Q: What does DFT-PBEsol give for rhombohedral NaRuF6 (space group R-3, rhombohedral) (remark: doubtful: it relaxed to a cell whose proportions differ from the given one's by over 8%; without LO-TO splitting)?
A: The ω_max(Γ) is 652 cm^-1.

Task: estimate the rev-vdW-DF2 result for trigonal SnPtS2Se2 (space group P-3m1, trigonal) (+2% equibiaxial strain in (0001), other strain components zero) (remark: without LO-TO splitting).
Answer: ω_max(Γ) 297 cm^-1